formula	symmetry	case	functional	result
Ca₂Co₄B₄ON	Cmmm	uniaxial strain ε = +2.4% along [100]	PBEsol+DMFT	maximum long-time d-shell magnetic moment in the paramagnetic phase 0.185 Bohr magnetons; largest instantaneous d-shell moment m_inst 1.407 Bohr magnetons; quasi-particle mass in units of the bare band mass 1.447
AgFeSb	P4/nmm	-	PBEsol+DMFT	maximum long-time d-shell magnetic moment in the paramagnetic phase 2.191 Bohr magnetons; largest instantaneous d-shell moment m_inst 2.529 Bohr magnetons
fct CoPt	-	-	PBEsol+DMFT	maximum long-time d-shell magnetic moment in the paramagnetic phase 1.391 Bohr magnetons; largest instantaneous d-shell moment m_inst 1.845 Bohr magnetons; quasi-particle mass in units of the bare band mass 3.207
Ni₃Si	Fm3̄m	-	PBEsol+DMFT	maximum long-time d-shell magnetic moment in the paramagnetic phase 0.110 Bohr magnetons; largest instantaneous d-shell moment m_inst 0.996 Bohr magnetons; quasi-particle mass in units of the bare band mass 1.410